Computed values

a-InGaZnO₄ at a low density of 5.53 g/cm³, O atom (bonded to 1 Ga and 3 Zn; 3.10 Å from the defect) at interstitial H (charge -1; as a hydroxyl; nearest metals Zn at 2.3 Å, Zn at 2.4 Å, Ga at 3.0 Å, In at 3.0 Å and Zn at 3.0 Å)
functional: HSE06 on r2SCAN geometries
remark: such values missed their lab check; a learned potential made the glass; metals trap two of the electrons, and in HSE06 such forms are almost never as stable as charge +1; includes a lasting rearrangement of the glass
quadrupole coupling C_Q of ¹⁷O: 3.20 MHz